Computed values

* Ge2Te3 (space group P-31m): r2SCAN+rVV10 shear modulus 14 GPa, Young's modulus 36 GPa
* TlHfTe2 (space group R-3m), (0001) surface: r2SCAN+rVV10 surface energy 0.12 J/m²